YbAgSb [Pnma]
functional: r²SCAN
reflectance at a wavelength of 450 nm: 49 %
reflectance at a wavelength of 550 nm: 44 %
reflectance at a wavelength of 633 nm: 41 %
reflectance at a wavelength of 650 nm: 40 %

La4Ni3O10 [I4/mmm]
functional: r²SCAN+U
C11: 326 GPa
C12: 97.6 GPa
C13: 112 GPa
C33: 307 GPa
C44: 85.6 GPa
C66: 81.2 GPa

CaTaRh [P4/nmm, tetragonal]
functional: r²SCAN
formation enthalpy: -0.3 eV atom⁻¹

Y<sub>2</sub>MgIr<sub>4</sub>Ga<sub>3</sub> [P-4m2, tetragonal]
functional: r²SCAN
principal component of the electric field gradient at the yttrium site: 1.35 ×10²¹ V/m²
asymmetry parameter η of the Y EFG tensor: 0.43
principal component of the electric field gradient at the magnesium site: 0.10 ×10²¹ V/m²
asymmetry parameter η of the Mg EFG tensor: 0.00
Mg quadrupolar coupling constant C<sub>Q</sub> (absolute value): 0.501 MHz
highest NQR transition frequency for Mg: 0.150 MHz

Pr<sub>3</sub>Os [Pnma, orthorhombic]
functional: r²SCAN
colour parameter L*: 80
color coordinate a*: 0.00
CIE 1976 b* coordinate: -2
chroma C*: 2

CoRh2IrAl4 [R-3m]
functional: r²SCAN
total DOS at the Fermi energy calculated with SOC: 0.29 per eV per atom
cohesive energy including spin-orbit coupling: 5.45 eV atom⁻¹

HfCoZn<sub>2</sub> [Pmmn, orthorhombic]
functional: r²SCAN
formation enthalpy: -0.2 eV atom⁻¹

K<sub>3</sub>Bi<sub>2</sub>V<sub>3</sub>O<sub>12</sub> [C2/c, monoclinic]
functional: r²SCAN
V 3d orbital occupancy per atom: 3.0
centre of gravity of the occupied V 3d states with respect to the top of the valence band: -3.27 eV
O 2p orbital occupancy per atom: 4.9
centre of gravity of the occupied O 2p states with respect to the top of the valence band: -2.32 eV

C<sub>18</sub>H<sub>20</sub>CuN<sub>6</sub>O<sub>8</sub> [P-1, triclinic]
functional: r²SCAN+rVV10
effective density of states in the valence band at 300 K: 6.3e+20 per cm³
spacing between the uppermost valence band and the next one of like spin: 0.70 eV
magnitude of the VBM offset between spin channels: 0.58 eV

Li2CdSnSe4 [Pna21]
functional: r²SCAN+rVV10
Li–Se nearest-neighbor distance: 2.51 Å
Sn–Se nearest-neighbor distance: 2.53 Å
Cd–Se nearest-neighbor distance: 2.63 Å

tetragonal terbium iron silicide (TbFe2Si2) [I4/mmm, No. 139]
functional: r²SCAN
average QTAIM charge of Tb: 1.55 e
average QTAIM charge of Fe: 0.05 e
average QTAIM charge of Si: -0.83 e

Na2LiCaCl5 [Cmc21]
functional: r²SCAN+rVV10
electron band mass: 0.46 m_e

MoIrPt [Imm2]
functional: r²SCAN
average QTAIM charge of Mo: 1.06 e
average QTAIM charge of Ir: -0.49 e
average QTAIM charge of Pt: -0.57 e

TiNbF<sub>6</sub> [I4/mmm, tetragonal]
functional: r²SCAN+U shifted to the HSE06 gap
n(0): 1.92
ε<sub>∞</sub>: 3.67
refractive index n (λ = 589 nm): 3.66
direct absorption onset at α = 1 μm⁻¹: 2.14 eV
calculated onset energy in excess of the band gap E<sub>g</sub>: 0.08 eV
direct absorption onset at α = 10 μm⁻¹: 2.16 eV

SrSbAs [P2<sub>1</sub>/m, monoclinic]
functional: r²SCAN+rVV10
average QTAIM charge of Sr: 1.40 e
average QTAIM charge of Sb: -0.55 e
average QTAIM charge of As: -0.85 e

Cu<sub>2</sub>ZnAl [Pmm2, orthorhombic]
functional: r²SCAN
plasma energy ħω_p: 7.78 eV
rms band velocity at the Fermi level: 11.5 ×10⁵ m/s
resistivity–mean free path product (ρλ): 9.59 ×10⁻¹⁶ Ω m²
minimum plasma frequency: 7.30 eV
maximum plasma frequency: 8.08 eV
ρλ along the most favorable axis: 9.14 ×10⁻¹⁶ Ω m²

CsAgCeBr<sub>6</sub> [P-31c, trigonal]
functional: r²SCAN+rVV10
average QTAIM atomic volume of Cs: 39.2 Å³
average QTAIM atomic volume of Ag: 19.6 Å³
average QTAIM atomic volume of Ce: 18.8 Å³
average QTAIM atomic volume of Br: 39.7 Å³

TiNi<sub>14</sub>Ga [P4/mmm, tetragonal]
functional: r²SCAN with spin–orbit coupling
anisotropy constant K: 0.30 MJ/m³
magnetocrystalline energy: 0.027 meV per magnetic atom
magnetic anisotropy field H<sub>K</sub>: 1.5 T
magnetic hardness parameter κ: 1.24
BH_max limit: 48 kJ/m³
spin magnetization μ₀M: 0.49 T

Heusler Ru<sub>2</sub>MnSn
functional: r²SCAN
PDOS(E<sub>F</sub>) of ruthenium 4d orbitals per eV per atom of Ru: 0.88
PDOS(E<sub>F</sub>) of manganese 3d orbitals per eV per atom of Mn: 0.48
PDOS(E<sub>F</sub>) of tin 5s orbitals per eV per atom of Sn: 0.018
PDOS(E<sub>F</sub>) of tin 5p orbitals per eV per atom of Sn: 0.088

Ti<sub>4</sub>CSb<sub>2</sub>N [P-3m1, trigonal]
functional: r²SCAN
principal component of the electric field gradient at the carbon site: 0.15 ×10²¹ V/m²
asymmetry parameter η of the C EFG tensor: 0.00
principal component of the electric field gradient at the antimony site: -23.5 ×10²¹ V/m²
asymmetry parameter η of the Sb EFG tensor: 0.00
Sb quadrupolar coupling constant C<sub>Q</sub> (absolute value): 309 MHz
highest NQR transition frequency for Sb: 92.6 MHz

MnPt<sub>5</sub>Cu<sub>2</sub> [I4/mmm, tetragonal]
functional: r²SCAN
PDOS(E<sub>F</sub>) of manganese 3d orbitals per eV per atom of Mn: 0.21
PDOS(E<sub>F</sub>) of platinum 5d orbitals per eV per atom of Pt: 0.66
PDOS(E<sub>F</sub>) of copper 3d orbitals per eV per atom of Cu: 0.25

MnNpBr<sub>5</sub> [C2/c, monoclinic]
functional: r²SCAN+U+rVV10
Mn–Br nearest-neighbor distance: 2.52 Å
Np–Br nearest-neighbor distance: 2.88 Å

ordered RhGa<sub>0.2</sub>Al<sub>0.8</sub> [P4/mmm, tetragonal]
functional: r²SCAN
formation enthalpy: -1.1 eV atom⁻¹

In<sub>2</sub>Ga<sub>7</sub> [P-31m, trigonal]
functional: r²SCAN
ρλ product along the least favorable axis: 9.52 ×10⁻¹⁶ Ω m²

Mg3SnSe4 [I-42m]
functional: r²SCAN+rVV10 shifted to the HSE06 gap
calculated onset energy in excess of the band gap E<sub>g</sub>: 0.75 eV
direct absorption onset at α = 10 μm⁻¹: 2.45 eV
589 nm absorption coefficient due to k-conserving transitions: 0.00 per μm
photovoltaic efficiency limit of a 0.5 μm film from direct optical transitions: 9.6 %

TiP<sub>2</sub>O<sub>7</sub> (titanium pyrophosphate) [P2<sub>1</sub>/c, monoclinic]
functional: r²SCAN
r2SCAN band gap without spin-orbit coupling: 3.31 eV

MnNp<sub>3</sub>N<sub>6</sub> [Cmc2<sub>1</sub>, orthorhombic]
functional: r²SCAN
Mn spin moment magnitude (with SOC): 1.71 Bohr magnetons
N spin moment magnitude (with SOC): 0.13 Bohr magnetons
total spin magnetic moment with spin-orbit coupling: 9.57 μB per formula unit

K<sub>2</sub>MgMo<sub>2</sub>O<sub>8</sub>·2H<sub>2</sub>O [P-1, triclinic]
functional: r²SCAN
C24: 6.7 GPa
C25: 0.9 GPa
C26: 10.4 GPa
C34: 3.4 GPa
C35: -3.9 GPa
C36: 0.1 GPa

tetragonal VPdAl2 intermetallic [P4/mmm, No. 123]
functional: r²SCAN
V 3d orbital occupancy per atom: 4.0
centre of gravity of the occupied V 3d states with respect to the Fermi energy: -1.71 eV
Pd 4d orbital occupancy per atom: 9.3
centre of gravity of the occupied Pd 4d states with respect to the Fermi energy: -4.12 eV
Al 3p orbital occupancy per atom: 2.3
centre of gravity of the occupied Al 3p states with respect to the Fermi energy: -3.85 eV

C<sub>9</sub>H<sub>21</sub>AuBr<sub>5</sub>P [Cc, monoclinic]
functional: r²SCAN+rVV10
effective electron mass at 2° to the c direction: 2.2 m_e

CuAg<sub>12</sub>Au<sub>5</sub> [C2/m, monoclinic]
functional: r²SCAN
Cu 3d orbital occupancy per atom: 9.8
centre of gravity of the occupied Cu 3d states with respect to the Fermi energy: -2.34 eV
Ag 4d orbital occupancy per atom: 9.9
centre of gravity of the occupied Ag 4d states with respect to the Fermi energy: -4.73 eV
Au 5d orbital occupancy per atom: 9.8
centre of gravity of the occupied Au 5d states with respect to the Fermi energy: -4.36 eV

LaPS4 [P21/m]
functional: r²SCAN+rVV10
La 5d orbital occupancy per atom: 1.7
La 4f orbital occupancy per atom: 0.2
centre of gravity of the occupied La 4f states with respect to the top of the valence band: -1.21 eV
P 3p orbital occupancy per atom: 2.8
S 3p orbital occupancy per atom: 4.5
centre of gravity of the occupied S 3p states with respect to the top of the valence band: -2.14 eV